{"compound": "cubic hafnium nitride (HfN)", "space_group": "#225", "system": "(111) facet, 15.7 Å thick slab, stepped cleavage, 3.20 × 5.54 Å surface cell, N atom 2.34 Å below the topmost atom", "method": "DFT (r2SCAN)", "remark": "r2SCAN probably overstates the clean faces' magnetism", "Bader charge [e]": -1.89, "shortest N-Hf distance [Å]": 2.25}
{"compound": "NaCl", "space_group": "Fm-3m", "system": "(210) surface, 16.3 Å slab, with a stepped cut in a cell of 5.60 × 12.52 Å, for the Na atom 0.16 Å below the outermost atom", "method": "DFT (r2SCAN)", "Bader charge [e]": 0.89, "shortest Na-Cl distance [Å]": 2.681}
{"compound": "cubic intermetallic CuBe", "space_group": "#221", "system": "(111) facet, 15.4 Å thick slab, stepped cleavage, 3.78 × 6.54 Å surface cell, Be atom 0.65 Å below the topmost atom", "method": "DFT (r2SCAN)", "Bader charge [e]": 1.34, "shortest Be-Cu distance [Å]": 2.186}
{"compound": "cubic aluminum phosphide (AlP)", "space_group": "#216", "system": "(111) facet, outermost P atom on one side of a stepped slab, thickness 19.0 Å, in-plane cell 7.74 Å × 7.74 Å, cell angle 60°", "method": "DFT (r2SCAN)", "remark": "may depend on the slab's thickness", "Bader charge [e]": -1.99, "shortest P-Al distance [Å]": 2.284}
{"compound": "orthorhombic platinum silicide (PtSi)", "space_group": "#62", "system": "(001) facet, MnP-type structure, axes b < a < c, 17.9 Å slab, cut between atomic planes 0.98 Å apart, with Si outermost on both sides, reconstructed in a cell of 5.61 × 7.22 Å, on one of the slab's two faces, for the Pt atom 1.43 Å below the outermost atom", "method": "DFT (r2SCAN)", "remark": "in r2SCAN the structure is unstable, or nearly so, even before it's strained", "Bader charge [e]": -1.01, "shortest Pt-Si distance [Å]": 2.398}